Computed values

HSE06 predicts that V_Ba^{0} in Ba2CoO7Si2 (C2/c, no. 15) (24-atom supercell, referenced to the pure elements) has a formation enthalpy of 7.89 eV.